First-principles data

| formula | symmetry | system | theory | remark | result | experiment |
|---|---|---|---|---|---|---|
| orthorhombic Zr3Pb2SrO9 | Amm2 | - | PBEsol | - | ρ 7.080 g cm⁻³; average nearest-neighbor distance ⟨dNN⟩ 2.114 angstrom; cell parameter a 12.38 angstrom; cell parameter along the b axis 5.848 angstrom; lattice parameter c 5.961 angstrom; avg. NN distance at the Sr site (5 neighbors) 2.670 angstrom | - |
| orthorhombic TaPb2ScO6 | Pmm2 | Pmm2 order with 67% unlike pairs | PBEsol | - | ρ 8.996 g cm⁻³; average nearest-neighbor distance ⟨dNN⟩ 2.080 angstrom; cell parameter a 4.032 angstrom; cell parameter along the b axis 5.769 angstrom; lattice parameter c 5.844 angstrom | - |
| 2H-aluminum phosphide | - | - | PBE | - | ρ 2.307 g cm⁻³; average nearest-neighbor distance ⟨dNN⟩ 2.382 angstrom; cell parameter a 3.886 angstrom; lattice parameter c 6.379 angstrom; avg. NN distance at the P site (4 neighbors) 2.384 angstrom | AlP (zincblende, F-43m): density 2.401 g/cm³ |
| fluorite calcium fluoride | - | +0.5% uniaxial strain along [001] | PBE | - | ρ 3.081 g cm⁻³; average nearest-neighbor distance ⟨dNN⟩ 2.391 angstrom; shortest bond length from Ca to its first coordination sphere 2.391 angstrom; longest Ca bond length in the first coordination shell 2.391 angstrom; avg. transverse strain εT -0.104 % | unstrained CaF2 (CaF2 type, Fm-3m): density 3.18 g/cm³ |
| tetragonal YGa2InN4 | P-42m | - | PBEsol | - | ρ 5.988 g cm⁻³; average nearest-neighbor distance ⟨dNN⟩ 2.035 angstrom; cell parameter a 4.750 angstrom; lattice parameter c 4.906 angstrom; avg. NN distance at the Y site (4 neighbors) 2.201 angstrom | - |
| tetragonal Pd2Co3Fe5 | P4/mmm | - | PBEsol | - | ρ 9.336 g cm⁻³; average nearest-neighbor distance ⟨dNN⟩ 2.482 angstrom; cell parameter a 2.729 angstrom; lattice parameter c 15.98 angstrom; avg. NN distance at the Pd site (12 neighbors) 2.673 angstrom | - |
| monoclinic NiMnFe2B4 | Pm | - | LDA | - | ρ 7.317 g cm⁻³; average nearest-neighbor distance ⟨dNN⟩ 1.933 angstrom; cell parameter a 3.954 angstrom; cell parameter along the b axis 2.941 angstrom; lattice parameter c 5.240 angstrom; β (conventional cell) 90.42 degrees | - |
| rhombohedral ZnSnSe2 | R-3m | - | PBE | - | ρ 6.066 g cm⁻³; average nearest-neighbor distance ⟨dNN⟩ 2.802 angstrom; cell parameter a 4.042 angstrom; lattice parameter c 19.85 angstrom; avg. NN distance at the Sn site (6 neighbors) 2.996 angstrom | - |
| trigonal In2B4N3P3 | P3m1 | - | rev-vdW-DF2 | doubtful: the cells may differ in a second way, such as a distortion that only some of them made, so their differences needn't come from the stated change | ρ 4.109 g cm⁻³; average nearest-neighbor distance ⟨dNN⟩ 1.968 angstrom; lattice parameter c 21.88 angstrom; first-shell ⟨d⟩ at the In site 2.231 angstrom | - |
| triclinic Mg2Na4SeS3 | P1 | - | r²SCAN | - | ρ 2.069 g cm⁻³; average nearest-neighbor distance ⟨dNN⟩ 2.637 angstrom; cell parameter a 7.815 angstrom; cell parameter along the b axis 7.818 angstrom; lattice parameter c 8.877 angstrom | - |
| cubic ordered AlSb0.25As0.75 | P-43m | -0.75% biaxial strain in the (001) plane | PBEsol | - | ρ 3.889 g cm⁻³; average nearest-neighbor distance ⟨dNN⟩ 2.493 angstrom; shortest bond length from As to its first coordination sphere 2.477 angstrom; longest As bond length in the first coordination shell 2.478 angstrom; ε⊥ (normal to the (001) plane) 0.751 % | - |
| Ta2NbPO2 | Pm | - | PBEsol | - | ρ 10.80 g cm⁻³; average nearest-neighbor distance ⟨dNN⟩ 2.187 angstrom; cell parameter a 5.041 angstrom; cell parameter along the b axis 3.127 angstrom; lattice parameter c 5.574 angstrom; β (conventional cell) 115.0 degrees | - |
| rock-salt cesium chloride | Fm-3m | +2% uniaxial strain along [110] | PBEsol | - | ρ 3.402 g cm⁻³; average nearest-neighbor distance ⟨dNN⟩ 3.441 angstrom; shortest bond length from Cs to its first coordination sphere 3.441 angstrom; longest Cs bond length in the first coordination shell 3.457 angstrom; avg. transverse strain εT -0.715 % | unstrained CsCl (halite type, Fm-3m): density 3.23 g/cm³ (high-temperature phase) |
| cubic Zn4Mn | Im-3m | -1% uniaxial strain along [001] | PBEsol | not the ground state | ρ 5.837 g cm⁻³; average nearest-neighbor distance ⟨dNN⟩ 2.445 angstrom; shortest bond length from Zn to its first coordination sphere 2.445 angstrom; longest Zn bond length in the first coordination shell 2.445 angstrom; avg. transverse strain εT 0.528 % | - |
| rhombohedral PbBeSSe | R3m | - | PBEsol | - | ρ 5.615 g cm⁻³; average nearest-neighbor distance ⟨dNN⟩ 2.409 angstrom; cell parameter a 3.621 angstrom; lattice parameter c 25.57 angstrom; avg. NN distance at the Be site (6 neighbors) 2.858 angstrom | - |
| monoclinic ordered In0.5Sc0.5N | C2/m | - | PBEsol | - | ρ 6.558 g cm⁻³; average nearest-neighbor distance ⟨dNN⟩ 2.252 angstrom; cell parameter a 10.70 angstrom; cell parameter along the b axis 3.234 angstrom; lattice parameter c 5.569 angstrom; β (conventional cell) 99.22 degrees | - |
| Pb2OSe | P-4m2 | - | rVV10 | - | ρ 8.475 g cm⁻³; average nearest-neighbor distance ⟨dNN⟩ 2.777 angstrom; cell parameter a 4.901 angstrom; lattice parameter c 4.154 angstrom; avg. NN distance at the Se site (4 neighbors) 2.777 angstrom | - |
| tetragonal Co2B (dicobalt boride) | I4/mcm | - | PBEsol | - | ρ 8.523 g cm⁻³; average nearest-neighbor distance ⟨dNN⟩ 2.098 angstrom; cell parameter a 4.901 angstrom; lattice parameter c 4.174 angstrom; avg. NN distance at the Co site (15 neighbors) 2.429 angstrom | density 8100 kg/m³, a = 5.015, c = 4.22 Å (tetragonal) |
| InGaAsBi | Pmm2 | - | PBE | - | ρ 6.191 g cm⁻³; average nearest-neighbor distance ⟨dNN⟩ 2.659 angstrom; cell parameter a 4.402 angstrom; cell parameter along the b axis 4.476 angstrom; lattice parameter c 6.378 angstrom; avg. NN distance at the Bi site (4 neighbors) 2.828 angstrom | - |
| rhombohedral ordered SnS0.5Se0.5 | R-3m | - | PBEsol | - | ρ 5.787 g cm⁻³; average nearest-neighbor distance ⟨dNN⟩ 2.904 angstrom; cell parameter a 4.138 angstrom; lattice parameter c 20.23 angstrom; avg. NN distance at the Sn site (6 neighbors) 2.924 angstrom | - |
| quartz-type germanium dioxide | - | - | PBEsol | - | ρ 4.246 g cm⁻³; average nearest-neighbor distance ⟨dNN⟩ 1.754 angstrom; cell parameter a 4.990 angstrom; lattice parameter c 5.692 angstrom; avg. NN distance at the Ge site (4 neighbors) 1.756 angstrom | density 4.228 g/cm³ (α-quartz type, 298 K), a = 4.98 Å (quartz) |
| tetragonal CdHgSTe | P-4m2 | - | PBE | - | ρ 6.280 g cm⁻³; average nearest-neighbor distance ⟨dNN⟩ 2.677 angstrom; cell parameter a 4.459 angstrom; lattice parameter c 12.57 angstrom; avg. NN distance at the Cd site (4 neighbors) 2.721 angstrom | - |
| tetragonal Sn2CuAgNi4 | P4/mmm | -3% biaxial strain in the (100) plane | PBE | - | ρ 9.748 g cm⁻³; average nearest-neighbor distance ⟨dNN⟩ 2.539 angstrom; shortest bond length from Ni to its first coordination sphere 2.512 angstrom; ε⊥ (normal to the (100) plane) 2.836 % | - |
| α-Mg3Bi2 | P-3m1 | - | r²SCAN | - | ρ 5.867 g cm⁻³; average nearest-neighbor distance ⟨dNN⟩ 2.952 angstrom; cell parameter a 4.657 angstrom; lattice parameter c 7.397 angstrom; avg. NN distance at the Bi site (7 neighbors) 3.025 angstrom | density 5.94 g/cm³ (hexagonal), a = 4.67, c = 7.4 Å (anti-La2O3 type (D5_2)) |